Calculations on Mg on Hf's site next to Zr on Hf's site in HfO2 (Pca21) with HSE06 yield a metastable transition level above valence band (0/-1) of 1.68 eV, a metastable transition level below conduction band (0/-1) of 4.40 eV, a metastable transition level above valence band (-1/-2) of 1.08 eV and a metastable transition level below conduction band (-1/-2) of 5.01 eV.
Calculations on a strontium–vacancy defect pair (SrLa–VLa) in hexagonal lanthanum oxide (P-3m1) with HSE06 (remark: the host may rearrange around Sr_La–v_La(-2)) yield a metastable transition level above valence band (-1/-2) of 1.21 eV, a metastable transition level below conduction band (-1/-2) of 4.10 eV, a metastable transition level above valence band (-2/-3) of 2.30 eV and a metastable transition level below conduction band (-2/-3) of 3.01 eV.
With HSE06, we obtain for a germanium–yttrium defect pair (GeZr–YZr) in monoclinic zirconia a metastable transition level above valence band (-1/-2) of 4.26 eV, a metastable transition level below conduction band (-1/-2) of 0.94 eV, a metastable transition level above valence band (-2/-3) of 3.67 eV and a metastable transition level below conduction band (-2/-3) of 1.54 eV.
With r2SCAN, we obtain for a magnesium–vacancy defect pair (MgHf–VO) in monoclinic HfZrO4 (HZO) (Pc) (an ordered alloy) (remark: the host may rearrange around Mg_Hf–v_O(+2); a lower state of Mg_Hf–v_O(+2) may be missing) a metastable transition level above valence band (+2/+1) of 0.31 eV.
With HSE06, we obtain for an oxygen interstitial (O_{i}) in alpha-alumina a metastable transition level above valence band (0/-1) of 4.68 eV, a metastable transition level below conduction band (0/-1) of 3.42 eV, a metastable transition level above valence band (-1/-2) of 3.84 eV and a metastable transition level below conduction band (-1/-2) of 4.27 eV.
With r2SCAN, we obtain for interstitial F next to interstitial F in alpha-quartz SiO2 (P3221) (remark: the host may rearrange around F_i–F_i(0)) a metastable transition level above valence band (0/-1) of 2.40 eV.